r2SCAN+rVV10 predicts that the band of the antisymmetric C-H stretch of CH3 bonded to Ga (4 modes per cell) at the reacting site after the step O-H* + GaMe3 → O-GaMe2* + CH4 on α-cristobalite SiO2(101) surface with 4.9 single silanol groups per nm² (in-plane cell area of 1.6 nm²) (remark: not checked against measurements; the product may have lower forms) has an infrared intensity I⊥ (per cell, field perpendicular to the surface plane) of 12 km/mol.

rev-vdW-DF2 predicts that the band of the rock of SiH2 bonded to Cl and Ge (one mode per cell) at the reacting site before the step SiH2Cl* → SiH* + HCl(g) (at two bonded surface atoms (Ge-SiH2Cl and Ge-H)) on H-terminated Si(110) (apart from the reaction site) (in-plane cell area of 1.3 nm²) (remark: not checked against measurements) has an infrared intensity I⊥ (per cell, field perpendicular to the surface plane) of 0.3 km/mol.

rev-vdW-DF2 gives the band of the N-H stretch of hydrogen-bonded NH bonded to two Si (one mode per cell) on amorphous Si3N4 with 4.3 F and 4.3 NH per nm² (in-plane cell area of 1.2 nm²) (remark: not checked against measurements; one small patch, and a learned potential made the glass) an infrared intensity I⊥ (per cell, field perpendicular to the surface plane) of 11 km/mol.

DFT (PBEsol) predicts that the band of the antisymmetric deformation of GeH3 bonded to Ge (2 modes per cell) at the reacting site before the step GeH3* → GeH* + H2(g) (at the two atoms of one dimer (Ge-GeH3 and Ge-H)) on Ge(001)-(2×1):H surface (termination intact outside the sites involved) (in-plane cell area of 2.6 nm²) (remark: not checked against measurements) has an infrared intensity I⊥ (per cell, field perpendicular to the surface plane) of 0.3 km/mol.

rev-vdW-DF2 gives the band of the rock of CH3 bonded to Si (the highest in wavenumber of 3 such; 3 modes per cell) at the reacting site after the step SiMe3(NMe2) → SiMe3* + NMe2* on clean (-111) surface of HfO2 in the monoclinic phase (in-plane cell area of 1.3 nm²) (remark: not checked against measurements; the product may have lower forms) an infrared intensity I⊥ (per cell, field perpendicular to the surface plane) of 17 km/mol.

rev-vdW-DF2 gives the band of the bend of OH bonded to three Al (the higher in wavenumber of 2 such; one mode per cell) on amorphous Al2O3 with 7.2 OH per nm² (1.1 nm² cell) (remark: not checked against measurements; one small patch, and a learned potential made the glass) an infrared intensity I⊥ (per cell, field perpendicular to the surface plane) of 0.0 km/mol.